With HSE06 ΔSCF on r2SCAN+rVV10 geometries, we obtain for an N atom (in C16H42N4Zr; bonded to H, 2 C and Zr) of reacted Zr(NEt2)4 (turned into C16H42N4Zr (with H2 from the slab, on O)) on α-cristobalite SiO$_{2}$(101) surface with 4.9 single silanol groups per nm² (0.61 nm⁻² coverage) (remark: not checked against measurements; other products may be lower) a core-level N 1s binding-energy shift (relative to N bonded to 2 C and Zr in gaseous Zr(NEt2)4) of 3.20 eV.